First-principles data

orthorhombic Ni(IO3)2·2H2O (space group Pbca, No. 61) / r2SCAN+rVV10 / mh* along b: 3.6 mₑ / hole effective mass along the a axis: 9.0 mₑ
orthorhombic Zr3AgO (space group Cmcm, No. 63) / DFT-r2SCAN / ratio of absorption cross-section to particle volume for a small sphere suspended in water at wavelengths of 400 to 700 nm: 16 μm²/μm³ / ratio of absorption cross-section to particle volume for a small sphere suspended in water at wavelengths of 700 to 1350 nm: 4.1 μm²/μm³
monoclinic Sr2SnO2S2 (space group C2/m, No. 12) / DFT-r2SCAN / volume: 20 A^3/atom
orthorhombic Au2Zn3 (space group Fdd2, No. 43) / DFT-r2SCAN / ΔEf: -0.2 eV per atom